formula  system  theory  remark  transition-state energy relative to the adsorbed reactant [eV]
the reaction BO* → B* + O* on Al/Co-terminated CoAl(110)  -  RPBE//rev-vdW-DF2  -  1.70
H loss from cyclo[CCH(O)CHCHCHCH]* to the surface, giving cyclo[CCCH(O)CHCHCH]* + H*, on Ru(10-11)  -  RPBE//rev-vdW-DF2  -  0.54
the reaction SiCl2N(CH3)2* → N(CH3)2* + SiCl2* on Si-terminated C49-TiSi2(021) (axes a < c < b)  -  RPBE//rev-vdW-DF2  the barrier may be too low, as DFT didn't follow the whole path  0.33
the reaction BI3* → BI2* + I* on Mo(110) precovered with 23.2 B per nm²  1.12 nm² cell  RPBE//rev-vdW-DF2  an adsorbed state may be short-lived  0.06
CNH2* -> CNH* + H* on RhSi(011) with the MnP structure, Si-terminated, in the b < a < c setting  -  rev-vdW-DF2  this method missed its lab check  1.04
*SiCl2I → *SiCl2 + *I on CoSi2(111) (Si-terminated)  -  rev-vdW-DF2  this method missed its lab check  0.04
the reaction SiClCH3* → CH3* + SiCl* on Si-terminated IrSi(011) (axes b < a < c)  -  rev-vdW-DF2  this method missed its lab check  0.97
*CH3CHCHC → *CH2CHCHC + *H on NbSi2(10-12) (Si-terminated)  -  rev-vdW-DF2  this method missed its lab check  1.32